When a surface Al atom (bonded to 3 O, and to N of the adsorbate; 0.3 Å above the adsorbate-free surface's top heavy atom; one of 2 alike) beside intact adsorbed Ta(NtBu)(NEt2)3 on bare α-Al2O3(0001) (coverage 0.73 per nm²) is calculated with r²SCAN on r²SCAN+rVV10 geometries (remark: partly dissociated, with a bond stretched by over 18%), the ground-state q_Bader(Al) is 2.46 e, the final-state partial charge on Al from Bader analysis, including the charge of the core hole is 2.92 e and the peak-to-peak variation of the initial-state aluminum 2p3/2 shift among like atoms is 0.27 eV.